DFT results

According to LAK on r²SCAN geometries, a Zn atom (neighbours O at 1.93, 1.94 and 2.01 Å; nearest metal Ga at 2.71 Å; 2.25 Å from the defect) at an O vacancy holding one H (charge 0; as H on metal; the missing O was bonded to 1 In, 1 Ga and 1 Zn; nearest metals Ga at 1.3 Å, Zn at 2.2 Å, In at 2.3 Å, In at 3.1 Å and Ga at 3.5 Å) in a-InGaZnO4 cooled at a rate of 270 × 10¹² K/s (remark: a learned potential made the glass; it may ionize in a larger cell; this form is never the stable one in HSE06) has a spin-up minus spin-down s-electron count in the atomic PAW sphere of 0.025 electrons, a p-projected spin density integrated over the atomic PAW sphere of 0.037 electrons and a local d spin magnetization in the PAW sphere of 0.019 electrons.
At the HSE06 on r²SCAN geometries level, an H atom (neighbours In at 1.87 Å (which has 5 O), In at 1.96 Å (6 O); nearest O at 2.39 and 2.44 Å) at an O vacancy with one H 2.5 Å away (charge 0; as H on metal; the missing O was bonded to 1 In and 3 Ga; the metals nearest to the vacant site are Ga at 1.8 Å, Ga at 2.0 Å, Ga at 2.3 Å, In at 2.6 Å and Ga at 3.2 Å) in amorphous In-Ga oxide (In:Ga = 1:2) (remark: a learned potential made the glass; this form is never the stable one in HSE06) shows a spin-up minus spin-down s-electron count in the atomic PAW sphere of 0.011 electrons.
According to r2SCAN, an H atom (neighbours Ga at 1.68 Å (which has 4 O), In at 2.02 Å (5 O); nearest O at 2.60 and 2.85 Å) at an O vacancy holding one H (charge 0; as H on metal; the missing O was bonded to 1 In, 1 Ga and 1 Zn; nearest metals In at 1.9 Å, Ga at 1.9 Å, Zn at 2.3 Å, Ga at 3.5 Å and Ga at 3.7 Å) in amorphous phase of In-Ga-Zn-O with 1:4:1 cation stoichiometry (remark: a learned potential made the glass; it may ionize in a larger cell; this form is never the stable one in HSE06) has a spin-up minus spin-down s-electron count in the atomic PAW sphere of 0.013 electrons.